DFT results

Within r2SCAN, the (100) surface of SrPd2Sb in Pnma (11.6 Å film) is found to have an E_surf of 0.99 J m-2.